Simulation summary

A Ga atom (bonded to 4 O; 3.67 Å from the defect) at an O vacancy holding one H (charge -1; as H on metal; the missing O was bonded to 1 In and 3 Ga; nearest metals Ga at 2.0 Å, Ga at 2.2 Å, Ga at 2.5 Å, In at 2.5 Å and In at 2.9 Å) in am-InGaZnO4 was studied in HSE06 on r²SCAN geometries (remark: such values missed their lab check; a learned potential made the glass; metals trap two of the electrons, and in HSE06 such forms are almost never as stable as charge +1), where its C_Q(⁷¹Ga) equals 19.0 MHz.